Formula  Symmetry  Case  Method  Remark  Specific surface energy [J/m²]
epsilon-dititanium nitride  P42/mnm, #136  (101) face  GGA-PBEsol  -  2.83
Ti5Si3  P63/mcm  (11-22) surface  r²SCAN  -  2.17
Na2PdBr6  P21/c, #14  (011) face  r2SCAN+rVV10  -  0.21
Ga15PN16  Im-3m, #229  (411) face  r²SCAN  -  0.60
Zr9Mo4B  P63/mmc  (0001) surface  r²SCAN  -  2.28
ZrNiIr  Imma, #74  (001) face, spin-unpolarized  r²SCAN  -  2.26
Mg11Cd4SnTe16  I-42m, #121  (110) face  r²SCAN  -  0.28
Ti5Sn2N3  R-3m, #166  (01-15) face  r²SCAN  -  1.24
alpha-bismuth iron oxide  -  (0001) face  r²SCAN  may be polar  1.02
Co13Ni2  P-1, #2  (001) face  r²SCAN  -  2.40
TiV2B4  Immm  (110) surface  r²SCAN  -  3.43
Cu3Sn4  C2/m, #12  (100) face  r²SCAN  -  0.43
Sr3La(CN2)2F5  Cm, #8  (11-2) face  r²SCAN  -  0.68
Ag4In3Al(SeO4)8  C2/m  (20-1) surface  r²SCAN  may be polar  0.75
W5Mo3  P4/mmm, #123  (001) face  r²SCAN  -  3.61
CdZn3Te4  P-43m  (110) surface  r2SCAN+rVV10  -  0.41